DFT results

At the r²SCAN+D3(BJ)-ATM level, cubic Ac [Fm$\bar{3}$m, cubic] shows a density of states within about 0.2 eV of the Fermi level of 1.851 states/eV per atom.
According to vdW-DF2, Cl substituting for Se (next to 3 Nb) in NbWSe4 [P-6m2] (1 in 16) has a density of states within about 0.4 eV of the Fermi level of 0.318 states/eV per atom.